Computed values

formula & space group & case & theory & result \\
\hline
MnSbO4 & Cmmm & - & r²SCAN+U and HSE06 & high-frequency relative permittivity 4.38; ionic dielectric constant 6.26; refraction index 2.09; birefringence δ 0.362; normal-incidence reflectivity from ε∞ 0.125; clamped-ion polarisability 8.64 Å³ per formula unit \\
GaAlTeO6 & P42nm & - & DFT (r2SCAN) & high-frequency relative permittivity 3.79; ionic dielectric constant 7.03; refraction index 1.95; birefringence δ 0.077; normal-incidence reflectivity from ε∞ 0.103; clamped-ion polarisability 10.3 Å³ per formula unit \\
YCoTeO6 & P-31c & - & r²SCAN+U & root mean square atomic displacement (Y, ∥ c, 298 K) 0.059 angstrom; u_rms,⊥c(Y, 298 K) 0.070 angstrom; root mean square atomic displacement (Co, ∥ c, 298 K) 0.061 angstrom; u_rms,⊥c(Co, 298 K) 0.051 angstrom; root mean square atomic displacement (Te, ∥ c, 298 K) 0.059 angstrom; u_rms,⊥c(Te, 298 K) 0.050 angstrom \\
NiSi3P4 & I-42m & at 600 K & DFT (r2SCAN) & 50% thermal conductivity accumulation frequency at 100 nm grain size 116 1/cm; 90% thermal conductivity accumulation frequency at 100 nm grain size 225 1/cm \\